First-principles data

ZnInAsSe (R3m, No. 160) ((0001) biaxial strain, ε = +0.5%) was studied in r2SCAN, where its strain energy equals 0.419 meV per atom and its average in-plane stress (tensile positive) equals 0.579 GPa. Within EAM (force field), intermetallic Ta₃WMo₂ (P4/mmm, No. 123) is found to have an incompressibility of 225 GPa. oxygen (P4₂/mnm, No. 136) (1.5 GPa) was studied in r2SCAN+D3(BJ), where its maximum spin magnetic moment on a single atom equals 0.658 Bohr magnetons. the magnesium cadmium zinc oxide Mg₂CdZnO₄ (Pmmm, No. 47) was studied in r2SCAN, where its lowest ω_opt(Γ) (< 0 if imaginary) equals 126.8 cm^-1, its average high-frequency dielectric constant equals 4.085 and its directionally averaged long-wavelength refractive index equals 2.021. GaAlNP (R3m, No. 160) was studied in PBEsol (remark: without LO-TO splitting), where its highest-frequency Γ mode without LO–TO splitting equals 666 cm^-1. Within N12-SX, the calcium iridium hydride Ca₂IrH₅ (I4mm, No. 107) (remark: without LO-TO splitting) is found to have a highest-frequency Γ mode without LO–TO splitting of 2067 cm^-1. Within LDA, MoGeSi (P4/mmm, No. 123) (remark: doubtful: it includes the strain energy of another functional's geometry) is found to have a formation enthalpy of -0.4 eV atom⁻¹. Within PBEsol, PbSi₄C (Imm2, No. 44) is found to have a lowest ω_opt(Γ) (< 0 if imaginary) of 61.59 cm^-1. Within SCAN, Zr₃C₂N (I4/mmm, No. 139) is found to have a DOS near EF (about ±0.2 eV) of 0.208 states/eV per atom. Within PBEsol, intermetallic HfMg (P4/nmm, No. 129) is found to have an in-plane ρλ product of 15.39 10⁻¹⁶ Ω m² and a product of resistivity and electron mean free path along the c direction of 33.73 10⁻¹⁶ Ω m². Within r2SCAN, BeZn3S2Se2 (Cmm2) is found to have a formation enthalpy of -0.9 eV atom⁻¹. Within PBEsol+DMFT, intermetallic ZrTiAg₂In₂ (P4̄m2, No. 115) is found to have a largest lasting magnetic moment of any d shell in the paramagnetic regime of 0.103 Bohr magnetons, a largest instantaneous d-electron local moment of 1.696 Bohr magnetons and a quasiparticle mass renormalization of 1.141. Nb₄B₂SnTe (P6̄m2, No. 187) (under uniaxial strain of -1.2% in the [112̄0] direction) was studied in MACE-MPA-0 (machine-learned potential) (remark: without LO-TO splitting), where its highest-frequency Γ mode without LO–TO splitting equals 478 cm^-1. BaSrScSbO₆ (Cm, No. 8) was studied in r2SCAN, where its formation enthalpy equals -3.0 eV atom⁻¹. Within PET-OMat-S (machine-learned potential), the lithium sodium gallium sulfide LiNaGa₂S₄ (I4̄, No. 82) is found to have a formation enthalpy of -1.0 eV atom⁻¹. the sodium silver hafnium sulfide NaAg₃HfS₄ (P4̄3m, No. 215) ([001]–[110] shear strain: +2.25%) was studied in r2SCAN, where its lowest ω_opt(Γ) (< 0 if imaginary) equals 35.09 cm^-1, its average high-frequency dielectric constant equals 4.637 and its directionally averaged long-wavelength refractive index equals 2.153. SrAlGaS4 (I222) was studied in PBEsol, where its orientationally averaged effective hole mass (harmonic average) equals 0.851 m0, its isotropic shear modulus μ (Hill approximation) equals 24.55 GPa, its Young's modulus E in the Hill approximation equals 60.94 GPa, its highest zone-center phonon frequency of the computed cell equals 465.7 cm^-1, its ΔE_mix vs. I422 SrAl₂S₄ and I422 SrGa₂S₄ equals 0.712 meV per atom and its ν_VRH equals 0.241. Within r2SCAN, ordered Ga₀.₄Al₀.₆As (Cm, No. 8) (2 GPa) is found to have a lowest ω_opt(Γ) (< 0 if imaginary) of 75.00 cm^-1. GaNbO4 (F-43m) (+0.75% uniaxial strain along [110]) was studied in r2SCAN, where its average high-frequency dielectric constant equals 2.351 and its directionally averaged long-wavelength refractive index equals 1.533. intermetallic CuIr₂Sn₂ (C2/m, No. 12) was studied in HSE06, where its V/N equals 18 Å³ per atom. the calcium aluminum sulfide Ca₂Al₂S₅ (Ima2, No. 46) was studied in HSE06, where its conduction-band effective mass equals 0.42 m0. Within r2SCAN, Ga4PAsSb2 (R3m) (at 6 GPa) (remark: without LO-TO splitting) is found to have a highest-frequency Γ mode without LO–TO splitting of 384 cm^-1. Within r2SCAN+D3(BJ), Cd₂HgS₂Se (P1, No. 1) is found to have an orientationally averaged effective hole mass (harmonic average) of 0.820 m0, an isotropic shear modulus μ (Hill approximation) of 19.43 GPa, a Young's modulus E in the Hill approximation of 49.43 GPa, a highest zone-center phonon frequency of the computed cell of 325.9 cm^-1, a ν_VRH of 0.272 and a longitudinal acoustic velocity (polycrystalline average) of 2.999 km s⁻¹. Within PBEsol, Ba₂La₄SO₇ (R3m, No. 160) ((0001) biaxial strain, ε = +3%) is found to have a strain energy of 16.89 meV per atom and an average in-plane stress (tensile positive) of 4.169 GPa.